Crystal & Space group & Theory & Heat of formation [eV per atom] \\
\hline
Ga2BAsSb2 & I-4m2 & PBEsol & 0.35 \\
CoPt4Pd3Si8 & Pm & PET-OMat-S (machine-learned potential) & -0.59 \\